Computed values

Within DFT-r2SCAN, hexagonal WRu₇ (#187) is found to have a phonon-limited resistivity at 300 K of 14.0 μΩ cm.
Within r2SCAN+rVV10, monoclinic CsAgPSe₃ (#14) is found to have a mean on site force constant (Cs) of 25 N/m, a mean on site force constant (Ag) of 65 N/m, a mean on site force constant (P) of 284 N/m and a mean on site force constant (Se) of 119 N/m.
Within DFT-r2SCAN, monoclinic CaLa₂PtO₆ (#14) is found to have an isochoric specific heat at 298 K of 0.332 J/(g K).
Within HSE06 + SOC, rhombohedral CuGaTe₂ (copper gallium telluride) (#160) is found to have a undoped carriers of each sign (300 K) of 2.2e+19 per cm³, a undoped carriers of each sign (600 K) of 5.3e+19 per cm³ and a undoped carriers of each sign (900 K) of 9.5e+19 per cm³.